We ran HSE06 hybrid DFT on Cl on O's site next to a vacancy of Al in α-Al2O3 (R-3c) (charge -1, spin 1/2, about C1 symmetry, nucleus: Al with 6 O at 1.76 to 2.08 Å, 1.95 Å from the atom with the most spin) and found that its quadrupole coupling eQVzz/h of ²⁷Al is -5.54 MHz, its field-gradient asymmetry η is 0.62, its net spin on the atom (in its Voronoi cell) is -0.006 electrons, its net s spin on the atom (in its PAW sphere) is -0.002 electrons, its net p spin on the atom (in its PAW sphere) is -0.003 electrons and its net d spin on the atom (in its PAW sphere) is -0.001 electrons.
We ran r2SCAN on HSE06 geometries on an Al vacancy defect in aluminium nitride (charge 0, spin 3/2, about C3v symmetry, nucleus: Al with 4 N at 1.87 to 1.89 Å, 1.88 Å from the atom with the most spin, mean of 3 alike) and found that its quadrupole coupling eQVzz/h of ²⁷Al is 2.66 MHz and its net spin on the atom (in its Voronoi cell) is 0.002 electrons.
We ran r2SCAN on HSE06 geometries on Al at the Si position neighboring the Cu interstitial in alpha-quartz silicon(IV) oxide (charge +1, spin 1/2, about C1 symmetry, nucleus: Al with 4 O at 1.67 to 1.81 Å, part of the defect, 2.73 Å from the atom with the most spin) (remark: the sign means little, as η is near 1) and found that its quadrupole coupling eQVzz/h of ²⁷Al is -14.0 MHz.
When Al at the Ti position in anatase titanium(IV) oxide (#141) (charge 0, spin 1/2, about Cs symmetry, nucleus: Al with 6 O at 1.85 to 1.94 Å, part of the defect, 1.94 Å from the atom with the most spin) is calculated with PBEsol on HSE06 geometries (remark: a lower, rearranged state exists), the quadrupole coupling eQVzz/h of ²⁷Al is 0.82 MHz and the net spin on the atom (in its Voronoi cell) is -0.006 electrons.
When Al on Hf's site next to a vacancy of O in HfZrO4 (Pc) (polar orthorhombic phase, Hf and Zr in alternate (001) planes, charge 0, spin 1/2, on the O site with 2 Hf and 2 Zr at a mean 2.19 Å, about C1 symmetry, nucleus: Al with 6 O at 1.90 to 2.14 Å, part of the defect, 3.79 Å from the atom with the most spin) is calculated with r2SCAN on HSE06 geometries, the quadrupole coupling eQVzz/h of ²⁷Al is -4.15 MHz and the net spin on the atom (in its Voronoi cell) is 0.002 electrons.
We ran r2SCAN on HSE06 geometries on a substitutional Al impurity neighboring the C interstitial in elemental silicon (charge 0, spin 1/2, about C2v symmetry, nucleus: Al with 1 C at 1.88 Å and 2 Si at 2.35 Å, part of the defect, 1.88 Å from the atom with the most spin) and found that its quadrupole coupling eQVzz/h of ²⁷Al is 35.1 MHz and its net spin on the atom (in its Voronoi cell) is 0.003 electrons.
When Al on C's site in C (Fd-3m) (charge +1, spin 1, about C3v symmetry, nucleus: Al with 4 C at 1.76 to 1.81 Å, part of the defect, 1.81 Å from the atom with the most spin) is calculated with r2SCAN on HSE06 geometries (remark: probably depends on the cell's size), the quadrupole coupling eQVzz/h of ²⁷Al is -15.4 MHz and the net spin on the atom (in its Voronoi cell) is 0.089 electrons.
We ran r2SCAN on HSE06 geometries on Al at the Hf position in monoclinic hafnium(IV) oxide (#14) (charge 0, spin 1/2, about C1 symmetry, nucleus: Al with 6 O at 1.85 to 2.10 Å, part of the defect, 2.1 Å from the atom with the most spin) (remark: a lower, rearranged state exists) and found that its quadrupole coupling eQVzz/h of ²⁷Al is 5.63 MHz and its net spin on the atom (in its Voronoi cell) is -0.008 electrons.